First-principles data

Calculations on the transition state of the gas-phase reaction CH3CH2OH + SiH(NH2)3 → H2 + Si(NH2)3(OCH2CH3) (singlet path; second reactant: a molecular model of a hydride on nitride; surface modeled: silicon nitride) with ωB97X-D3(BJ) yield a H-O distance (breaking bond) of 1.10 Å, a bond order (Mayer) of the H–O bond undergoing cleavage of 0.56, a Si-H distance (breaking bond) of 1.81 Å, a bond order (Mayer) of the Si–H bond undergoing cleavage of 0.53, a H–H bond-forming distance of 1.18 Å and a forming-bond H-H bond order (Mayer) of 0.37.
With ωB97X-D3(BJ), we obtain for gaseous InF3(SMe2)⁻ (doublet, anion of: (dimethyl sulfide)trifluoroindium) a maximum Hirshfeld spin population on a single F atom of 0.09 and a Hirshfeld spin population on the dimethyl sulfide ligand of 0.01.
Calculations on the hcp Ru(0001) / 7 atomic planes of N-terminated WC-type TaN(0001) / hcp Ru(0001) junction (listed from the bottom up, matched at 16:13:16 surface cells, strained by up to 1.4%, each crystal's close-packed rows turned from the last one's by 14° then 14°) with RPBE (remark: the same calculation in r2SCAN missed its lab check; an idealized interface) yield an adhesion energy between the TaN and the upper Ru of 2.17 J/m².
With B3LYP-D4/C-PCM, we obtain for the second intermediate of Si-O bond breaking in the aqueous etching of SiO2 by H3PO4 (modeled with the SiF3-OSi(OH)3 cluster) (3 further explicit waters, etchant at 1 mol/L, associative path; at this point: adduct) a Si–O(leaving group) distance of 1.711 Å.
Calculations on an O atom (bonded to 4 In at 2.03 to 2.37 Å) in amorphous indium-gallium oxide (2:1 In:Ga) (pristine, quenched model 2) with r²SCAN (remark: such values missed their lab check; a learned potential made the glass) yield a nuclear quadrupole coupling constant C_Q of ¹⁷O of 2.84 MHz and a η (EFG) of 0.82.
Calculations on a single O adatom per surface supercell on the Al-terminated (111) face of CsCl-structured NiAl (surface area per cell: 128 Å²) with PBEsol + Boltzmann transport (remark: the same calculation in r2SCAN missed its lab check on pure metals) yield a degree of diffuse electron scattering, 1 - p (0 when purely specular) of 0.789, a one surface's contribution to (ρ − ρ0)d in a thick film of 12.35 μΩ cm nm, a diffuse scattering cross section per defect of 3.1 Å² and an excess ρ·t over the clean surface for a normalized defect density of 1 nm⁻² of 0.48 μΩ cm nm.
Calculations on H-terminated Si(110) (one H per top Si atom) with 9.6 H per nm² replaced by Br (1.25 nm² supercell) with r2SCAN+rVV10 (remark: a rebuilt layer, which a real surface needn't reach; from a provisional projection) yield an average ICOHP of the Br-Si bonds for added Br coordinated to 1 Si of -6.30 eV and a ⟨ICOBI⟩(Br–Si), added Br, CN_Si = 1 of 0.91.
Calculations on a free-standing (111) slab of cubic (Fm-3m) HfO2 with 3 cation layers (no adsorbates, symmetry imposed) with HSE06 on r2SCAN+rVV10 geometries (remark: not checked against measurements; keeps its phase only while its symmetry is held) yield a γ_surf (mean of both faces) of 0.99 J/m², a total energy relative to the bulk m-phase (P21/c) of 688.9 meV per cation and an abs(E_vac(top face) − E_vac(bottom face)) of 0.00 eV.
With PBE0-D3(BJ)//ωB97X-D3(BJ), we obtain for electron-impact ion-pair formation from gas-phase HfF4(AsH3) giving HfF3(AsH3)⁺ and F⁻ (remark: not checked against measurements) a thermochemical threshold at 0 K of 9.68 eV.
Calculations on the aqueous conversion of [Fe(C4H5NO4)(H2O)3]⁺ (octahedral, sextet, ligand bound by 1 amine N and 2 carboxyl O) to [Fe(C4H6NO4)(OH)(H2O)2]⁺ (octahedral, sextet, ligand bound by 1 amine N and 2 carboxyl O, protonated at carboxyl O) (balanced by liquid water; ligand, in any protonation state: L-aspartate) with LC-ωPBE-D3(BJ)/SMD//B3LYP-D4 with no outer waters (remark: not checked against measurements) yield a Gibbs energy change under standard-state conditions at 25 °C of 10.4 kJ mol⁻¹.
With RPBE, we obtain for the O-O pair (O_i–O_i) in Ge (germanium) (at the measured lattice, charge 0, Cs symmetry, local vibrational mode: the 3rd highest of 4, shared by the defect's O and O) an ω_harm (64-site cell, 1 k-point) of 528 cm^-1.
With harmonic transition-state theory on optB88-vdW//rev-vdW-DF2, we obtain for the reaction SiF2CH3* → CH3* + SiF2* on Si-terminated TaSi2(10-12) (remark: the same calculation in rev-vdW-DF2 missed its lab check on barriers) a 200 °C forward rate constant, log10(k/s⁻¹) of 4.1, a 300 °C forward rate constant, log10(k/s⁻¹) of 5.5, a 400 °C forward rate constant, log10(k/s⁻¹) of 6.5 and a log10 kb (s⁻¹ per site, unit coverages) at 300 °C of 7.7.
With binary-encounter-Bethe (BEB) theory on Hartree-Fock orbitals with an ωB97M-V threshold, we obtain for gaseous ZnF2 (name: zinc difluoride) (remark: not checked against measurements) an electron-impact ionisation rate coefficient for Maxwellian electrons at kT = 2 eV of 1.5e-17 m³/s, an electron-impact ionisation rate coefficient for Maxwellian electrons at kT = 3 eV of 2.4e-16 m³/s, an electron-impact ionisation rate coefficient for Maxwellian electrons at kT = 5 eV of 2.5e-15 m³/s and an electron-impact ionisation rate coefficient for Maxwellian electrons at kT = 10 eV of 2e-14 m³/s.
With HSE06 on r2SCAN geometries, we obtain for an O atom (bonded to 2 In and 1 Zn; 3.37 Å from the defect) at an O vacancy holding two H (charge +2; as one H on metal and a hydroxyl; the missing O was bonded to 4 In; nearest metals In at 2.0 Å, In at 2.3 Å, In at 2.4 Å, In at 2.7 Å and In at 3.6 Å) in amorphous InGaZnO_x (In/Ga/Zn molar ratio 2/1/1) (remark: such values missed their lab check; a learned potential made the glass; the sign means little, as η is near 1) a nuclear quadrupole coupling constant C_Q of ¹⁷O of 3.62 MHz.
With PBE0-D3(BJ)/SMD//B3LYP-D4, we obtain for the aqueous reaction HF + SiF3(NHSiH3) → SiF4 + SiH3(NH2) (undissociated molecules at 1 mol/L in pure water, no explicit solvent) (remark: checked against only a few measurements; the continuum hydrates HF too weakly) a ΔrG(25 °C) of -39.2 kJ mol⁻¹.
Calculations on the reaction Ga-O + H2 → Ga-H + H-O of one molecule with one Ga-O bond in InGaZnO4 in the amorphous state (at one 2.13 Å bond picked for a low transition state, with the attacked Ga bonded to 5 O, and the leaving O to 2 Zn, 1 In and 1 Ga at angles of 93°, 121° and 129° to the bond) with transition-state theory on r2SCAN+rVV10 (remark: not checked against measurements; a learned potential made the glass; may be several orders of magnitude too high; the search is unsure in glasses with a metal; reducing the cations instead may be far more favourable; no tunnelling or back reaction) yield a log10(k/s⁻¹) at 25 °C, with the molecule already next to the bond of 5.1 and a base-10 logarithm of the per-bond reaction rate in s⁻¹ under equilibrium with the gas phase (p = 1 bar, T = 25 °C) of -11.4.